DFT results

| Compound | Space group | System | Theory | Remark | Result |
|---|---|---|---|---|---|
| WMoC2 | Pmm2 | - | r²SCAN | - | density of states within about 0.2 eV of the Fermi energy 0.172 states/eV per atom; Fermi-surface average of v_F 5.065 10⁵ m/s |
| HfRhGe | P-62m | +2.25% biaxial strain in the (0001) plane | DFT-LDA | - | density of states within about 0.2 eV of the Fermi energy 0.793 states/eV per atom |
| hexagonal RhCo | #187 | (0001) in-plane biaxial strain of +1% | GGA-PBEsol | - | density of states within about 0.2 eV of the Fermi energy 1.189 states/eV per atom; Fermi-surface average of v_F 3.396 10⁵ m/s; spin polarization ratio near the Fermi energy -5.37 %; maximum spin magnetic moment on a single atom 1.933 μ_B; energy difference ΔE with respect to the unstrained lattice 3.858 meV/atom; mean biaxial stress (tension positive) 4.988 GPa |
| hexagonal MoReSe₄ | #187 | - | WC | - | density of states within about 0.2 eV of the Fermi energy 0.617 states/eV per atom; maximum spin magnetic moment on a single atom 0.002 μ_B |
| HfTi2IrSi4 | Pm | +2.4% biaxial strain in the (001) plane, other dimensions held | GGA-PBE | - | density of states within about 0.2 eV of the Fermi energy 0.527 states/eV per atom; energy difference ΔE with respect to the unstrained lattice 18.45 meV/atom; mean biaxial stress (tension positive) 7.814 GPa |
| rhombohedral CuBiSe₂ | #160 | - | rSCAN | - | density of states within about 0.2 eV of the Fermi energy 0.401 states/eV per atom; Fermi-surface average of v_F 4.155 10⁵ m/s |
| Ti2MoCu3 | P3m1 | at 15 GPa | RPBE | - | density of states within about 0.2 eV of the Fermi energy 0.895 states/eV per atom |
| eta-AuSn₄ | #68 | - | LAK | doubtful | density of states within about 0.2 eV of the Fermi energy 0.365 states/eV per atom |